Simulation summary

tetragonal Sc4CNO2(100) surface (No. 139), 6.7 Å thin film by DFT (PBEsol) => D(E) averaged from about 0.2 eV below to about 0.2 eV above E_F 0.204 states/eV per atom
monoclinic Y5TiN6 (yttrium titanium nitride) (No. 12), (010)-oriented surface, 10.1 Å thin film by HISS+SOC => D(E) averaged from about 0.2 eV below to about 0.2 eV above E_F 0.229 states/eV per atom
ordered LaP0.8As0.2, thin (001)-oriented layer, t_film ≈ 11 Å, surface ∥ parent {110}_cubic, outermost La → Nd by DFT (r2SCAN) => D(E) averaged from about 0.2 eV below to about 0.2 eV above E_F 0.635 states/eV per atom, spin polarization around the Fermi energy 75.14 %, maximum spin magnetic moment on a single atom 3.217 Bohr magnetons
Ta3Cu2Al3 (P3m1), (11-20) surface, 4.4 Å film by DFT (r2SCAN) => D(E) averaged from about 0.2 eV below to about 0.2 eV above E_F 0.690 states/eV per atom
rhombohedral Pt2NiAg intermetallic (No. 166) by r2SCAN+rVV10 => D(E) averaged from about 0.2 eV below to about 0.2 eV above E_F 0.647 states/eV per atom, average electron speed at the Fermi level 5.458 10⁵ m/s, spin polarization around the Fermi energy -44.97 %, maximum spin magnetic moment on a single atom 1.111 Bohr magnetons
tetragonal ordered Hf0.2Ti0.8C(110) surface (No. 139), 6.6 Å thin film by DFT (PBEsol) => D(E) averaged from about 0.2 eV below to about 0.2 eV above E_F 0.200 states/eV per atom
D019 Ti3Sn (No. 194) by HSEsol => D(E) averaged from about 0.2 eV below to about 0.2 eV above E_F 0.796 states/eV per atom
MgYAl4 intermetallic, thin (100)-oriented layer, approximately 9 Å in thickness, {11-20}-oriented in the parent hexagonal frame, cadmium in place of the outermost magnesium by HSEsol => D(E) averaged from about 0.2 eV below to about 0.2 eV above E_F 0.367 states/eV per atom
tetragonal RuGeSi(001) surface (No. 129), 10.7 Å thin film by MS2 (remark: doubtful) => D(E) averaged from about 0.2 eV below to about 0.2 eV above E_F 0.315 states/eV per atom
monoclinic Mn2Ni4Zn3 intermetallic (No. 12), (001)-oriented surface, 22.1 Å thin film by hybrid DFT (HSE06) => D(E) averaged from about 0.2 eV below to about 0.2 eV above E_F 0.317 states/eV per atom, spin polarization around the Fermi energy -28.77 %, maximum spin magnetic moment on a single atom 4.018 Bohr magnetons
tetragonal PtAg3Zn4 intermetallic (No. 123), (110)-oriented surface, 8.2 Å thin film by DFT (r2SCAN) (remark: doubtful) => D(E) averaged from about 0.2 eV below to about 0.2 eV above E_F 0.314 states/eV per atom
tetragonal Cr2Rh3Zn intermetallic (No. 123), (101)-oriented surface, 11.3 Å thin film by optB86b-vdW (remark: doubtful) => D(E) averaged from about 0.2 eV below to about 0.2 eV above E_F 1.086 states/eV per atom, spin polarization around the Fermi energy 41.76 %, maximum spin magnetic moment on a single atom 2.250 Bohr magnetons